Computed values

Formula; Symmetry; Theory; Interband ε2 (0.5 eV); Interband ε2 (0.75 eV); Interband ε2 (1 eV); Interband ε2 (1.25 eV); Interband ε2 (1.5 eV); Interband ε2 (2 eV)
hafnium titanium carbide HfTi₂C₂; R3̄m; r2SCAN meta-GGA; 29; 41; 21; 18; 18; 15
Nb2Cr3Si; R-3m; r2SCAN meta-GGA; 79; 56; 55; 48; 41; 30
BaAu3Zn2; Cmcm; r2SCAN meta-GGA; 68; 49; 48; 31; 26; 17
N1 Se5 Zr4; C2/m; r2SCAN meta-GGA; 6.9; 3.6; 5.5; 7.9; 8.9; 16